Computed values

harmonic transition-state theory on RPBE//rev-vdW-DF2 predicts that the reaction Zr(N(CH3)2)4* + H* → Zr(N(CH3)2)3* + HN(CH3)2* on Si-terminated ZrSi2(021) (axes c < a < b) (remark: the saddle is only one stage's, and another may be higher; a much lower path may exist; DFT didn't follow the whole path) has a log10 of the forward rate constant in s⁻¹ (200 °C, per site at unit coverages) of 3.9, a log10 of the forward rate constant in s⁻¹ (300 °C, per site at unit coverages) of 5.8, a log10 of the forward rate constant in s⁻¹ (400 °C, per site at unit coverages) of 7.1 and a log10 of the backward rate constant in s⁻¹ (300 °C, per site at unit coverages) of 4.1.

r2SCAN-D4//ωB97X-D3(BJ) gives gaseous ZnEt(iBu) (name: ethyl(isobutyl)zinc) (remark: not checked against measurements) an adiabatic ionization energy of 7.70 eV.

DFT (r2SCAN) gives Pt2Mo-type VNi2 (Immm, orthorhombic) (remark: not checked against measurements) a product ρλ of resistivity and mean free path (constant mean free path, along a) of 4.22 ×10⁻¹⁶ Ω m², a product ρλ of resistivity and mean free path (constant mean free path, along b) of 6.58 ×10⁻¹⁶ Ω m², a product ρλ of resistivity and mean free path (constant mean free path, along c) of 19.7 ×10⁻¹⁶ Ω m² and a product ρλ of resistivity and mean free path (constant mean free path, averaged over directions) of 6.82 ×10⁻¹⁶ Ω m².

ωB97M-V/SMD//B3LYP-D4 with no outer waters gives aqueous [Ni(C2H7O7P2)(H2O)5]⁺ (octahedral, triplet, ligand bound by 1 phosphoryl O, protonated at alcohol O and phosphoryl O ×3; ligand, in any protonation state: 1-hydroxyethane-1,1-diphosphonate) a Wiberg bond order from Ni to the ligand's phosphoryl O of 0.19, a lowest Wiberg bond order from Ni to water of 0.14 and a highest Wiberg bond order from Ni to water of 0.17.

CCSD(T)//PBE0-D3(BJ) predicts that the gas-phase reaction WOI4 → WI4 + O (remark: not checked against measurements) has a reaction enthalpy at 298 K of 547.4 kJ/mol.

CCSD(T)//ωB97X-D3(BJ) predicts that the gas-phase ion-pair formation e⁻ + MoO(NMe2) → Mo(NMe2)⁺ + O⁻ + e⁻ (remark: not checked against measurements; some of this molecule's thresholds have a large triples correction) has a thermochemical threshold energy at 0 K of 11.50 eV.

r2SCAN+rVV10 gives wurtzite Al0.67Sc0.33N with 4.17% of the anions replaced by P (stress-free, one quasi-random Al32Sc16P2N46 cell, single domain) a clamped-ion piezoelectric constant e33 of -0.53 C/m², an internal-strain part of the piezoelectric constant e33 of 2.66 C/m² and a clamped-ion elastic constant C33 of 366 GPa.

HISS predicts that N occupying the oxygen site in underdense a-InGaZnO4 (ρ = 5.24 g cm⁻³) (at an O site originally bonded to Ga at 1.82 Å, In at 2.15 Å, In at 2.19 Å) (remark: a learned potential made the glass; not checked against measurements, and a related check on crystals missed; one site in one model) has a reaction energy of filling the O vacancy (negative if favourable) (from ½N2, charge 0 when empty and -1 when filled, Fermi level at the conduction band minimum) of -0.04 eV and a reaction energy of filling the O vacancy (negative if favourable) (from ½N2, charge +2 when empty and -1 when filled, Fermi level at the conduction band minimum) of -1.41 eV.